Calculated properties

When GeSi7 (R3m) (-4.5% biaxial strain in the (0001) plane, other dimensions held) is calculated with GFN1-xTB (tight binding), the energy relative to the unstrained structure is 66.21 meV atom⁻¹ and the mean biaxial stress (tension positive) is -11.84 GPa. When trigonal AgPd (P3m1) (+2.4% equibiaxial strain in (11-20), other strain components zero) is calculated with EAM (force field), the energy relative to the unstrained structure is 14.59 meV atom⁻¹ and the mean biaxial stress (tension positive) is 5.772 GPa. When trigonal MgGeN2 (P3m1) (+0.8% strain applied along the [0001] axis) is calculated with PW91, the energy relative to the unstrained structure is 0.657 meV atom⁻¹ and the uniaxial stress (tension positive) is 1.924 GPa. When wurtzite GaP ((0001) plane strained biaxially by -0.5%) is calculated with PET-MAD-S 1.6 (machine-learned potential), the energy relative to the unstrained structure is 0.615 meV atom⁻¹ and the mean biaxial stress (tension positive) is -0.980 GPa. We ran Tersoff (force field) on orthorhombic ordered Ge0.8Si0.2 (Imma) ((010) plane strained biaxially by -1%) and found that its energy relative to the unstrained structure is 2.581 meV atom⁻¹ and its mean biaxial stress (tension positive) is -1.903 GPa. We ran DFT (PBE) on a free-standing 2D crystal of InGe2SbS5 (+1.2% in-plane biaxial strain) and found that its energy relative to the unstrained structure is 2.332 meV atom⁻¹ and its mean normal membrane stress (tension positive) is 2.104 N/m. When Cd6Se5Te (R3) (+1% uniaxial strain along [0001]) is calculated with PET-OMAD-S (machine-learned potential), the energy relative to the unstrained structure is 0.503 meV atom⁻¹ and the uniaxial stress (tension positive) is 0.569 GPa. When orthorhombic YReRu2Si2 (Cmmm) (+1% strain applied along the [100] axis) is calculated with SevenNet-0 (machine-learned potential), the energy relative to the unstrained structure is 0.621 meV atom⁻¹ and the uniaxial stress (tension positive) is 1.208 GPa. We ran MACE-MPA-0 (machine-learned potential) on monoclinic ordered BeZnS0.5Te1.5 (Cm) ((001) plane strained biaxially by +2%) and found that its energy relative to the unstrained structure is 5.331 meV atom⁻¹ and its mean biaxial stress (tension positive) is 1.782 GPa. When tetragonal ordered In0.75Ga0.25Se (I-42m) (uniaxial strain ∥ [001]: +1.5%, transverse dimensions constant) is calculated with DFT (r2SCAN), the energy relative to the unstrained structure is 1.368 meV atom⁻¹ and the uniaxial stress (tension positive) is 1.140 GPa. We ran DFT (PBE) on Na2SrSnO4 (P-6m2) (+0.8% uniaxial strain along [0001]) and found that its energy relative to the unstrained structure is 0.302 meV atom⁻¹ and its uniaxial stress (tension positive) is 0.910 GPa. When TiNb3Co8 (P-4m2) (-1.5% biaxial strain in the (001) plane) is calculated with PBE+rVV10L (remark: doubtful: it includes the strain energy of another functional's geometry), the energy relative to the unstrained structure is 4.694 meV atom⁻¹. When CsAgF3 perovskite ((001) plane strained biaxially by +4.5%) is calculated with MACE-MPA-0 (machine-learned potential), the energy relative to the unstrained structure is 5.337 meV atom⁻¹ and the mean biaxial stress (tension positive) is 0.873 GPa. When alpha-Ti (P63/mmc) (+1% biaxial strain in the (0001) plane) is calculated with MACE-MPA-0 (machine-learned potential), the energy relative to the unstrained structure is 2.727 meV atom⁻¹ and the mean biaxial stress (tension positive) is 2.499 GPa. We ran MACE-MPA-0 (machine-learned potential) on orthorhombic HfSnS4 (Imma) ((010) plane strained biaxially by -1.5%) and found that its energy relative to the unstrained structure is 3.130 meV atom⁻¹ and its mean biaxial stress (tension positive) is -1.417 GPa. When rhombohedral GeSi6C7 (R3m) (uniaxial strain ∥ [11-20]: +1%, transverse dimensions constant) is calculated with PET-OMAD-S (machine-learned potential), the energy relative to the unstrained structure is 1.441 meV atom⁻¹ and the uniaxial stress (tension positive) is 4.391 GPa.